Simulation summary

PBE+D3 run on Be₄TeSe₃ (P-43m, no. 215) (remark: doubtful: it includes the strain energy of another functional's geometry) finished: energy of mixing from BeTe and BeSe in the F-43m structure = 26.14 meV/atom